Simulation summary

BiF₃ (Pm3̄m, No. 221) / GW (G0W0@PBE) / computed min. direct gap 4.901 eV
HfSiO₄ (F4̄3m, No. 216) / hybrid DFT (HSE06) / computed min. direct gap 7.345 eV
Sc2InGaO6 (R3) / hybrid DFT (HSE06) / computed min. direct gap 5.178 eV
CdO (Fm-3m) / hybrid DFT (HSE06) / computed min. direct gap 2.145 eV [observed: smallest direct gap = 2.3 eV (rock salt)]